Simulation summary

A (1 0 0)-oriented surface of Cu1 Pd2 Sc1 [I4/mmm, no. 139] (8.0 Å film) was studied in HSEsol (remark: doubtful), where its density of electronic states g(E) within roughly 0.2 eV on either side of the Fermi level equals 0.370 states/eV per atom. Within DFT-LDA, Pd4 Sb4 Ti2 Zr1 [I-42m, no. 121] (remark: doubtful: it includes the strain energy of another functional's geometry) is found to have a formation energy per atom of -0.61 eV/atom. Within TASK, a (1 1 0)-oriented surface of Al1 Fe1 Mn1 Nb1 [F-43m, no. 216] (10.4 Å film) (remark: doubtful) is found to have an E_vac − EF of 4.29 eV. The (010) surface of SrPt2InSb [P21/m] (4.5 Å film) was studied in DFT (PBEsol), where its surface energy σ equals 0.78 J/m2. Within r2SCAN meta-GGA, a W-on-Nb substitution in Cu1 Hf1 Nb1 Si2 [C2/m, no. 12] (1 in 6) is found to have a density of electronic states g(E) within roughly 0.4 eV on either side of the Fermi level of 0.277 states/eV per atom. A neutral C vacancy (site 1 of 2) in C4 O1 Ti5 [R-3m, no. 166] (40-atom cell, from the pure elements) was studied in r²SCAN+rVV10, where its E_form equals 1.82 eV. Ag1 Cu7 [I4/mmm, no. 139] was studied in HSE06 hybrid DFT (remark: doubtful: it includes the strain energy of another functional's geometry), where its formation energy per atom equals 0.05 eV/atom. Within rev-vdW-DF2, a sheet of Se2 Ta5 [I4/mmm, no. 139] (1 layer) is found to have an E_vac − EF of 4.06 eV. A (1 0 0)-oriented surface of Mo1 Ti1 [Pmmn, no. 59] (6.6 Å film) was studied in HISS, where its computed electronic band gap equals 0.00 eV. The (100) surface of TaCo3 [I4/mmm] (3.6 Å film) was studied in HISS (remark: doubtful), where its E_vac − EF equals 4.04 eV. Within r2SCAN meta-GGA, a (1 0 0)-oriented surface of Ce1 Os1 Si3 [I4mm, no. 107] (12.5 Å film) is found to have an E_vac − EF of 4.23 eV. A Mg-on-Mn substitution in F5 Mn1 Rb2 [P4/mmm, no. 123] (1 in 4) was studied in PBEsol+U (remark: doubtful: the moment doesn't fit the electron count, so bands are partly filled on this k-mesh), where its total magnetization of the cell equals 3.161 Bohr magnetons and its largest single-site spin moment (m_max) equals 3.667 Bohr magnetons.